Calculated properties

Formula, Space group, Method, Remark, Largest atomic magnetic moment [Bohr magnetons], μ0M [T], Energy by which FM order is favored over the best competing order [meV per magnetic atom]
Li3U4O12, "R3, #146", r2SCAN, the magnetic order is undecided, 0.91, 0.05, -4